When Hf₅ScAu₈ [Amm2] is calculated with HSE, the ΔE_mix vs. I4/mmm Sc₃Au₄ and I4/mmm Hf₃Au₄ is 33.77 meV/atom.